Formula; Symmetry; Theory; Result; experiment
BO8P2RbZn; P-1, triclinic; r2SCAN shifted to the HSE06 gap; "n (λ = 589 nm, E at 4° to c) 1.56; refractive index at 589 nm in a direction 17° from the a axis 1.56; RI (λ = 589 nm, close to the ac-plane normal) 1.57"; -
ScAlO3; R-3; r2SCAN shifted to the HSE06 gap; "ordinary index n_o at 589 nm (E ⊥ c) 1.92; refractive index n_c at 589 nm 1.88"; -
CN2NdO2Pr; P3m1, trigonal; r2SCAN shifted to the HSE06 gap; "ordinary index n_o at 589 nm (E ⊥ c) 1.89; refractive index n_c at 589 nm 2.22"; -
Tl3NpF7; Cm; r2SCAN shifted to the HSE06 gap; "refractive index at 589 nm for light polarized almost perpendicular to the bc plane 1.69; refractive index n along [010] at λ = 589 nm 1.72; n (λ = 589 nm, E at 3° to c) 1.74"; -
Li4SmY3Te8; R-3m; r2SCAN+rVV10 shifted to the HSE06 gap; "ordinary index n_o at 589 nm (E ⊥ c) 3.24; refractive index n_c at 589 nm 3.00"; -
ClI5La2; Pm, monoclinic; r2SCAN+rVV10 shifted to the HSE06 gap; "refractive index at 589 nm for light polarized almost perpendicular to the bc plane 2.26; n (λ = 589 nm, E at 3° to c) 2.33; refractive index n along [010] at λ = 589 nm 2.35"; -
iridarsenite (iridium diarsenide); -; r2SCAN shifted to the HSE06 gap; "n (λ = 589 nm, E at 18° to c) 4.78; refractive index n along [010] at λ = 589 nm 5.24; refractive index at 589 nm in a direction 41° from the a axis 5.05"; -
O4PoRa2; I4/mmm, tetragonal; r2SCAN shifted to the HSE06 gap; "ordinary index n_o at 589 nm (E ⊥ c) 2.32; refractive index n_c at 589 nm 2.36"; -
Na2ZrGeSe4; P2/m; r2SCAN shifted to the HSE06 gap; "RI (λ = 589 nm, ⊥ ab plane) 2.87; refractive index n along [010] at λ = 589 nm 4.02; refractive index along the a axis at 589 nm 5.81"; -
Na3S6Tb2Tm; C2/m, monoclinic; r2SCAN shifted to the HSE06 gap; "RI (λ = 589 nm, ⊥ ab plane) 2.22; refractive index along the a axis at 589 nm 2.37; refractive index n along [010] at λ = 589 nm 2.37"; -
InTaVO6; C2/c; r2SCAN+U shifted to the HSE06 gap; "n (λ = 589 nm, E at 15° to c) 2.15; refractive index n along [010] at λ = 589 nm 2.31; refractive index at 589 nm in a direction 16° from the a axis 2.38"; -
C17H17N3; P-1, triclinic; r2SCAN+rVV10 shifted to the HSE06 gap; "n (λ = 589 nm, E at 38° to c) 1.70; refractive index at 589 nm in a direction 27° from the a axis 1.81; index of refraction at 589 nm along a principal axis tilted 53° from b 1.98"; -
Ge3MoF9; Cc; r2SCAN+U shifted to the HSE06 gap; "refractive index at 589 nm for light polarized almost perpendicular to the bc plane 1.67; refractive index n along [010] at λ = 589 nm 1.68; n (λ = 589 nm, E at 9° to c) 1.71"; -
ZrSeS; Pmn21; r2SCAN+rVV10 shifted to the HSE06 gap; "refractive index along the a axis at 589 nm 4.60; refractive index n along [010] at λ = 589 nm 4.36; refractive index n_c at 589 nm 3.17"; -
AlNaSe4Zn2; I-42m, tetragonal; r2SCAN+rVV10 shifted to the HSE06 gap; "ordinary index n_o at 589 nm (E ⊥ c) 2.43; refractive index n_c at 589 nm 2.42"; -
O5Pb3; Cmce, orthorhombic; r2SCAN shifted to the HSE06 gap; "refractive index along the a axis at 589 nm 2.86; refractive index n along [010] at λ = 589 nm 2.77; refractive index n_c at 589 nm 2.84"; -
Cl2HLu; P6_3/mmc, hexagonal; r2SCAN+rVV10 shifted to the HSE06 gap; "ordinary index n_o at 589 nm (E ⊥ c) 2.06; refractive index n_c at 589 nm 1.95"; -
K4Cm2(CO3)3F4; C2, monoclinic; r2SCAN shifted to the HSE06 gap; "refractive index at 589 nm in a direction 32° from the a axis 1.52; n (λ = 589 nm, E at 45° to c) 1.63; refractive index n along [010] at λ = 589 nm 1.63"; -
Sc6OsO12; R-3; r2SCAN shifted to the HSE06 gap; "ordinary index n_o at 589 nm (E ⊥ c) 2.30; refractive index n_c at 589 nm 2.35"; -
C8H8Cl2CuNO2; P-1, triclinic; r2SCAN+rVV10 shifted to the HSE06 gap; "n (λ = 589 nm, E at 25° to c) 1.79; index of refraction at 589 nm along a principal axis tilted 32° from b 1.87; refractive index at 589 nm in a direction 52° from the a axis 2.16"; -
AgF6NaPt; P-31c, trigonal; r2SCAN shifted to the HSE06 gap; "ordinary index n_o at 589 nm (E ⊥ c) 1.78; refractive index n_c at 589 nm 1.77"; -
Ba2Cu2O11Tb2Ti2; P4/mmm, tetragonal; r2SCAN shifted to the HSE06 gap; "ordinary index n_o at 589 nm (E ⊥ c) 2.45; refractive index n_c at 589 nm 2.14"; -
K3Mg2SbO6; C2/m; r2SCAN shifted to the HSE06 gap; "RI (λ = 589 nm, ⊥ ab plane) 1.75; refractive index along the a axis at 589 nm 1.77; refractive index n along [010] at λ = 589 nm 1.78"; -
BaCl8Pu2; P-1, triclinic; r2SCAN+rVV10 shifted to the HSE06 gap; "refractive index at 589 nm in a direction 54° from the a axis 1.86; index of refraction at 589 nm along a principal axis tilted 38° from b 1.89; n (λ = 589 nm, E at 32° to c) 1.91"; -
C7H6MnN4O2; P2_1/c, monoclinic; r2SCAN+rVV10 shifted to the HSE06 gap; "n (λ = 589 nm, E at 33° to c) 1.89; refractive index n along [010] at λ = 589 nm 1.98; refractive index at 589 nm in a direction 18° from the a axis 2.11"; -
dilithium tartrate (C4H4Li2O6); P2_1/c, monoclinic; r2SCAN+rVV10 shifted to the HSE06 gap; "refractive index at 589 nm in a direction 34° from the a axis 1.52; n (λ = 589 nm, E at 35° to c) 1.62; refractive index n along [010] at λ = 589 nm 1.69"; -
FrS8Y5; C2/m, monoclinic; r2SCAN+rVV10 shifted to the HSE06 gap; "n (λ = 589 nm, E at 20° to c) 2.33; refractive index at 589 nm in a direction 33° from the a axis 2.39; refractive index n along [010] at λ = 589 nm 2.43"; -
KRbS4W; P2_1/m, monoclinic; r2SCAN+rVV10 shifted to the HSE06 gap; "n (λ = 589 nm, E at 35° to c) 2.35; refractive index at 589 nm in a direction 14° from the a axis 2.41; refractive index n along [010] at λ = 589 nm 2.44"; -
BaCu2Se6Te2; P-1, triclinic; r2SCAN+rVV10 shifted to the HSE06 gap; "index of refraction at 589 nm along a principal axis tilted 25° from b 1.78; n (λ = 589 nm, E at 27° to c) 3.74; refractive index at 589 nm in a direction 51° from the a axis 4.37"; -
Sr3GdRhO6; R-3c; r2SCAN shifted to the HSE06 gap; "ordinary index n_o at 589 nm (E ⊥ c) 2.06; refractive index n_c at 589 nm 2.19"; -
In2Na2STe3; C2, monoclinic; r2SCAN+rVV10 shifted to the HSE06 gap; "refractive index at 589 nm in a direction 12° from the a axis 2.64; refractive index n along [010] at λ = 589 nm 2.65; n (λ = 589 nm, E at 20° to c) 2.71"; -
α-mercury(II) iodide; -; r2SCAN+rVV10 shifted to the HSE06 gap; "ordinary index n_o at 589 nm (E ⊥ c) 2.66; refractive index n_c at 589 nm 2.63"; refractive index 2.748 (at 589 nm, in the basal plane, red form), refractive index 2.455 (at 589 nm, along c, red form)